HfCl4 adsorbed on Ru(0001), with a quarter layer of O in hcp hollows (2×2), coverage 0.99 per nm², intact by rev-vdW-DF2 (remark: not checked against measurements) => adsorption energy, negative when adsorption is favourable -2.34 eV
CF4/m-HfO2(-111) (clean surface), intact molecule, surface coverage 0.76 nm^-2 by rev-vdW-DF2//r²SCAN+rVV10 (remark: not checked against measurements) => adsorption energy, negative when adsorption is favourable -0.26 eV
C2H2/α-Al2O3(0001) (clean surface), intact molecule, surface coverage 0.73 nm^-2 by r²SCAN+rVV10 => adsorption energy, negative when adsorption is favourable -1.08 eV
SiMe3(NHSiMe3) adsorbed on amorphous Si2N2O with 1.7 NH2, 3.4 OH and 3.4 NH per nm², intact molecule, surface coverage 0.85 nm^-2 by rev-vdW-DF2//r²SCAN+rVV10 (remark: not checked against measurements; one small patch, and a learned potential made the glass; the surface is metastable, as it has a lower form) => adsorption energy, negative when adsorption is favourable -0.79 eV
Pt(MeCp)Me3 adsorbed on a free monolayer of MoS2, with one top S in 16 missing, intact molecule, surface coverage 0.72 nm^-2 by HSE06-D3//r²SCAN+rVV10 (remark: not checked against measurements; a bond of the surface opens) => adsorption energy, negative when adsorption is favourable -0.95 eV
AsH3 adsorbed on α-quartz SiO2(0001) with 9.7 geminal silanols per nm², coverage 0.70 per nm², intact by HSE06-D3//r²SCAN+rVV10 (remark: the same calculation in r2SCAN+rVV10 missed its lab check) => adsorption energy, negative when adsorption is favourable -0.27 eV
CF adsorbed on bare C54-TiSi2(001), coverage 0.64 per nm², intact by optB88-vdW (remark: not checked against measurements; the thin slab distorts; the surface is metastable, as it has a lower form; at best metastable, as a reacted form is lower in r2SCAN+rVV10) => adsorption energy, negative when adsorption is favourable -5.12 eV
SiH3N(CH3)2 adsorbed on Si-terminated ZrSi2(021) (axes c < a < b) by rev-vdW-DF2 (remark: this method missed its lab check) => surface binding energy of the adsorbate, Eb (negative if bound) -1.17 eV, energy of formation from CH4(g), NH3(g), SiH4(g) and H2(g) 0.45 eV
CH3CHCHC(CH3)O adsorbed on Al/Rh-terminated RhAl(110) by r²SCAN+rVV10//rev-vdW-DF2 (remark: the same calculation in rev-vdW-DF2 missed its lab check) => surface binding energy of the adsorbate, Eb (negative if bound) -1.94 eV, formation energy taking CH4(g), H2O(g) and H2(g) as reference states 4.14 eV
CH3 adsorbed on Si-terminated t-WSi2(112) by rev-vdW-DF2 (remark: this method missed its lab check) => surface binding energy of the adsorbate, Eb (negative if bound) -2.90 eV, formation energy ΔEf with respect to gaseous CH4 and H2 -0.44 eV
C2H6(ads) on the mixed Mo–Si termination of tetragonal MoSi2(110) by rev-vdW-DF2 (remark: this method missed its lab check) => surface binding energy of the adsorbate, Eb (negative if bound) -0.37 eV, formation energy ΔEf with respect to gaseous CH4 and H2 0.35 eV
Ta(NtBu)(NEt2)3 adsorbed on Ge(100)-(2×1), with one Cl on each dimer atom, intact molecule, surface coverage 0.39 nm^-2 by rev-vdW-DF2//r²SCAN+rVV10 (remark: not checked against measurements; the gap nearly closes, so it's sensitive to the cell and method) => adsorption energy, negative when adsorption is favourable -0.72 eV